Formula  System  Theory  Remark  Result
gaseous MoO2F2  10 Pa diluted in 100 Pa N<sub>2</sub>  unimolecular rate theory on CCSD(T)//PBE0-D3(BJ)  the same calculation in ωB97M-V missed its lab check on main-group rates  log10 of the upper limit to the total single-step unimolecular decomposition rate in s⁻¹ at 100 °C -57.7; log10 of the upper limit to the total single-step unimolecular decomposition rate in s⁻¹ at 200 °C -42.1; log10 of the upper limit to the total single-step unimolecular decomposition rate in s⁻¹ at 300 °C -32.1; log10 of the upper limit to the total single-step unimolecular decomposition rate in s⁻¹ at 400 °C -25.1
gaseous CH2CO  10 Pa diluted in 100 Pa N<sub>2</sub>  unimolecular rate theory on ωB97M-V//PBE0-D3(BJ)  this method missed its lab check on main-group rates; faster routes may be missing; the fastest channel needs a change of spin, so may be far slower  log10 of the upper limit to the total single-step unimolecular decomposition rate in s⁻¹ at 100 °C -33.1; log10 of the upper limit to the total single-step unimolecular decomposition rate in s⁻¹ at 200 °C -23.4; log10 of the upper limit to the total single-step unimolecular decomposition rate in s⁻¹ at 300 °C -17.1; log10 of the upper limit to the total single-step unimolecular decomposition rate in s⁻¹ at 400 °C -12.7
gaseous CH3CH(OH)CH2NCH2  10 Pa diluted in 100 Pa N<sub>2</sub>  unimolecular rate theory on r²SCAN-D4//PBE0-D3(BJ)  the same calculation in ωB97M-V missed its lab check on main-group rates; faster routes may be missing  log10 of the upper limit to the total single-step unimolecular decomposition rate in s⁻¹ at 100 °C -17.8; log10 of the upper limit to the total single-step unimolecular decomposition rate in s⁻¹ at 200 °C -9.8; log10 of the upper limit to the total single-step unimolecular decomposition rate in s⁻¹ at 300 °C -4.6; log10 of the upper limit to the total single-step unimolecular decomposition rate in s⁻¹ at 400 °C -1.0; temperature at which the upper bound on the total single-step unimolecular decomposition rate constant reaches 0.01 s⁻¹ 370 °C
gaseous RhF4  10 Pa diluted in 100 Pa N<sub>2</sub>  unimolecular rate theory on r²SCAN-D4//PBE0-D3(BJ)  the same calculation in ωB97M-V missed its lab check on main-group rates  log10 of the upper limit to the total single-step unimolecular decomposition rate in s⁻¹ at 100 °C -29.3; log10 of the upper limit to the total single-step unimolecular decomposition rate in s⁻¹ at 200 °C -20.1; log10 of the upper limit to the total single-step unimolecular decomposition rate in s⁻¹ at 300 °C -14.2; log10 of the upper limit to the total single-step unimolecular decomposition rate in s⁻¹ at 400 °C -10.2; temperature at which the upper bound on the total single-step unimolecular decomposition rate constant reaches 0.01 s⁻¹ 795 °C
gaseous NHNH  10 Pa diluted in 100 Pa N<sub>2</sub>  unimolecular rate theory on CCSD(T)//PBE0-D3(BJ)  the same calculation in ωB97M-V missed its lab check on main-group rates; faster routes may be missing  log10 of the upper limit to the total single-step unimolecular decomposition rate in s⁻¹ at 100 °C -26.5; log10 of the upper limit to the total single-step unimolecular decomposition rate in s⁻¹ at 200 °C -18.8; log10 of the upper limit to the total single-step unimolecular decomposition rate in s⁻¹ at 300 °C -13.7; log10 of the upper limit to the total single-step unimolecular decomposition rate in s⁻¹ at 400 °C -10.2
gaseous Ru(acac)3  10 Pa in 100 Pa of N2, acac: acetylacetonate  unimolecular rate theory on ωB97M(2)//PBE0-D3(BJ)  the same calculation in ωB97M-V missed its lab check on main-group rates  log10 of the upper limit to the total single-step unimolecular decomposition rate in s⁻¹ at 100 °C -16.7; log10 of the upper limit to the total single-step unimolecular decomposition rate in s⁻¹ at 200 °C -9.3; log10 of the upper limit to the total single-step unimolecular decomposition rate in s⁻¹ at 300 °C -4.5; log10 of the upper limit to the total single-step unimolecular decomposition rate in s⁻¹ at 400 °C -1.1; temperature at which the upper bound on the total single-step unimolecular decomposition rate constant reaches 0.01 s⁻¹ 370 °C
gaseous AlH3(N(CH3)3)  10 Pa diluted in 100 Pa N<sub>2</sub>  unimolecular rate theory on r²SCAN-D4//PBE0-D3(BJ)  the same calculation in ωB97M-V missed its lab check on main-group rates  log10 of the upper limit to the total single-step unimolecular decomposition rate in s⁻¹ at 100 °C -1.7; log10 of the upper limit to the total single-step unimolecular decomposition rate in s⁻¹ at 200 °C 2.0; log10 of the upper limit to the total single-step unimolecular decomposition rate in s⁻¹ at 300 °C 4.1; log10 of the upper limit to the total single-step unimolecular decomposition rate in s⁻¹ at 400 °C 5.2; temperature at which the upper bound on the total single-step unimolecular decomposition rate constant reaches 0.01 s⁻¹ 95 °C
gaseous CH3C(CH2)OH  10 Pa diluted in 100 Pa N<sub>2</sub>  unimolecular rate theory on CCSD(T)//PBE0-D3(BJ)  the same calculation in ωB97M-V missed its lab check on main-group rates; faster routes may be missing  log10 of the upper limit to the total single-step unimolecular decomposition rate in s⁻¹ at 100 °C -32.3; log10 of the upper limit to the total single-step unimolecular decomposition rate in s⁻¹ at 200 °C -22.0; log10 of the upper limit to the total single-step unimolecular decomposition rate in s⁻¹ at 300 °C -15.2; log10 of the upper limit to the total single-step unimolecular decomposition rate in s⁻¹ at 400 °C -10.4; temperature at which the upper bound on the total single-step unimolecular decomposition rate constant reaches 0.01 s⁻¹ 695 °C